Calculated properties

1. bixbyite indium sesquioxide, point defect Se_O, relaxed off-site Se, interstitial–vacancy-like configuration, defect charge +4, excluding scattering by free electrons and holes: r2SCAN + T-matrix and Boltzmann transport (remark: this method missed its lab check on dopants that give free carriers; the defect's scattering is probably a little low) κ_L at 300 K with 1 × 10¹⁷ defects/cm³ 13.4 W/mK, phonon thermal conductivity at 300 K and a defect density of 1 × 10¹⁸ cm⁻³ 13.2 W/mK, κ_lat(300 K) at a defect concentration of 1×10¹⁹ cm⁻³ 11.8 W/mK, lattice thermal conductivity κ_L (300 K, 1e20 defects/cm³) 7.47 W/mK
2. fluorinated (1̄11) surface of monoclinic HfO₂ with 18.3 fluorine atoms per square nanometer, one impact of a neutral 25 eV Xe atom, normal incidence at 0 K, aimed 0.1 Å off the highest Hf, the path missing an F 1.8 Å above the top by 0.54 Å and a top-level Hf by 0.10 Å, z measured downward from the host's highest atom, negative above it: r2SCAN molecular dynamics (remark: the total energy wasn't well conserved; one trajectory, not a mean) projectile's kinetic energy 77.2 fs into the simulation 2.51 eV, projectile's kinetic energy 104.1 fs into the simulation 0.49 eV, projectile's kinetic energy 144.9 fs into the simulation 0.67 eV, projectile's kinetic energy 186.9 fs into the simulation 1.12 eV, projectile's kinetic energy 228 fs into the simulation 1.27 eV, projectile's kinetic energy 270 fs into the simulation 1.34 eV
3. Si(110):H, band of the bend of SiH bonded to Ge and two Si (2 modes per cell) at the reacting site before the step H* + H* → H2(g) (at two bonded surface atoms (Ge-H and Ge-H)), 1.3 nm² surface cell: r2SCAN+rVV10 (remark: not checked against measurements) I_IR per cell (E ⊥ surface) 0.9 km/mol
4. bilayer of WSiGeN4 (N-Si-N-W-N-Ge-N from the bottom) on MoSi2N4 in AbBcBbA CbBaBbC stacking, stacking listed bottom to top, anions in uppercase, layers strained to a common in-plane lattice constant: r2SCAN+rVV10 (remark: not checked against measurements) absolute Γ-point VBM position (referenced to the vacuum above) -5.693 eV, projected weight of the highest-energy valence band state on layer 1 from the bottom 2 %, projected weight of the highest-energy valence band state on layer 2 from the bottom 98 %, energy of the conduction band bottom at K with the top-side vacuum level set to zero -4.236 eV, wavefunction weight on layer 1 from the bottom at the conduction band edge E_c 100 %, wavefunction weight on layer 2 from the bottom at the conduction band edge E_c 0.00 %
5. Ir in Fm-3m, Si-O pair (Si on Ir's site and O off-centre on a vacant Ir site), 108-site supercell, 2.97 Å apart, on lattice sites 2.72 Å apart, sharing 1 host neighbour, O beside 3 Ir: RPBE on rescaled r2SCAN geometries (remark: the same calculation in r2SCAN missed its lab check on indium's pairs in Cu and Ag; may include binding to the vacancy beside O; the interaction reaches far, so further shells and periodic images may matter) binding energy (positive for attraction) 0.247 eV
6. hexagonal wurtzite GaN with 8.33% anion-site P doping, Ga₄₈P₄N₄₄ supercell, cell shape and volume relaxed to zero stress: r2SCAN+rVV10 mass density ρ 5.937 g/cm3, effective polar phonon frequency normal to the c axis 535 1/cm, effective polar phonon frequency for E ∥ c 510 1/cm
7. Cl on O's site in amorphous In-Ga oxide (In:Ga = 1:5), Fermi level at the conduction band minimum, against ½Cl2 and ½O2: DD-PBE0 (remark: a learned potential made the glass; not checked against measurements; some of its traps are shallow in r2SCAN, and may ionise in a larger cell) standard deviation of the formation energy over sites, charge state -1 0.61 eV
8. (0001)-oriented hexagonal La₂O₃ with a hydroxylated surface (OH coverage: 10.0 nm⁻²), band of the Mo-O stretch of OH bonded to two La and Mo (one mode per cell) at the reacting site after the step O-H* + MoO2Cl2 → O-MoO2Cl* + HCl, 1.2 nm² surface cell: GGA-PBEsol (remark: not checked against measurements; one of several forms of this termination; the product may have lower forms) I_IR per cell (E ⊥ surface) 0.7 km/mol
9. Al₃GaP₄ in P4̄3m, no. 215, point defect Ce_Al, ordered alloy: DD-RSH-CAM (remark: less sure for a partly filled d or f shell; a charge may not be stable; not checked against measurements) donor level (+/0) above E_v 0.11 eV, donor level (+/0) below E_c 2.35 eV
10. gas-phase reaction Mo(MeCp)(CO)(NO) + Si(CH3)(OSiH3)3 → Mo(Si(OSiH3)3)(MeCp)(CH3)(CO)(NO), second reactant: a molecular model of a methyl; surface modeled: a low-k organosilicate: transition-state theory with Eckart tunneling on r2SCAN-D4//ωB97X-D3(BJ) (remark: not checked against measurements; part of the path wasn't followed, so the barrier may be higher; overstated, as the saddle lies below the reactants; the pair may be trapped as a complex) log₁₀ of the rate coefficient in cm³ molecule⁻¹ s⁻¹ at 100 °C in the high-pressure limit -16.5, log₁₀ of the rate coefficient in cm³ molecule⁻¹ s⁻¹ at 200 °C in the high-pressure limit -16.6, log₁₀ of the rate coefficient in cm³ molecule⁻¹ s⁻¹ at 300 °C in the high-pressure limit -16.7, log₁₀ of the rate coefficient in cm³ molecule⁻¹ s⁻¹ at 400 °C in the high-pressure limit -16.7
11. O₂* → 2O* step on Ru(101̄5) precovered with N,N'-dimethylacetamidinate (Me-amd) at 2.4 per nm², 1.69 nm² cell, Me-amd: N,N'-dimethylacetamidinate: optB88-vdW//rev-vdW-DF2 (remark: the same calculation in rev-vdW-DF2 missed its lab check on clean surfaces' barriers; any barrier to entering the layer is left out) transition-state energy relative to the gas-phase reactant -2.37 eV
12. alpha-cristobalite SiO₂ (101) surface carrying 4.9 × 10¹⁴ single silanols/cm², band of the C-C stretch of CH3 bonded to C (the lower in wavenumber of 2 such; one mode per cell) at the reacting site after the step O-H* + Ru(EtCp)(dmpd) → O-Ru(dmpd)* + EtCpH (dmpd = 2,4-dimethylpentadienyl), 1.6 nm² surface cell: GGA-PBEsol (remark: the product may have lower forms) average bond length for the stretching mode 1.500 angstrom
13. In-Ga-Zn oxide (amorphous, 2:1:3 metal atomic ratio), In atom (bonded to 5 O and 1 H; to 6 O without the defect; 1.97 Å from the defect) at an O vacancy holding one H (charge -1; as H on metal; the missing O was bonded to 3 In and 1 Zn; nearest metals In at 2.0 Å, In at 2.1 Å, Zn at 2.4 Å, Zn at 3.2 Å and Zn at 3.2 Å): r²SCAN (remark: not checked against measurements; a learned potential made the glass; it may ionize in a larger cell; metals trap two of the electrons, and in HSE06 such forms are almost never as stable as charge +1; includes a lasting rearrangement of the glass; without the cell's charged background, about 0.2 eV higher per unit of positive charge; with the core hole its sign may differ) initial-state In 1s core-level binding energy shift relative to the In average in the defect-free film -0.06 eV, initial-state ΔBE(In 1s) vs. the same atom without the defect 0.17 eV
14. polar orthorhombic Pca21 phase of ZrO₂ in which aluminum replaces 12.5% of the cations, filling consecutive cation planes normal to c one at a time, and 3.12% of the oxygen atoms are removed for charge balance, free of stress, Zr₂₈Al₄O₆₂ per cell, easiest unconstrained route found for 180° polarization switching in 32 formula units: r²SCAN (remark: not checked against measurements; the polar phase is strongly distorted) polarization switching barrier 69.8 meV per formula unit
15. TiN(111) with a full NH adlayer extending the nitrogen sublattice, B atom (bonded to 3 F, and to N of the surface) of intact adsorbed BF3, surface coverage 1.08 nm⁻²: PBEsol ΔSCF on r2SCAN+rVV10 geometries (remark: its lab check passed, but had no case like this; an idealized termination) BE(B 1s) relative to the Fermi edge with single-line experimental calibration 193.19 eV
16. rocksalt-structured ZnO with substitutional Y (4.17% of cation sites) and charge-compensating cation vacancies (2.08% of cation sites), 0 GPa, Zn₄₅Y₂O₄₈ quasirandom supercell, single configuration: LDA (remark: not checked against measurements) cell parameter a 4.238 angstrom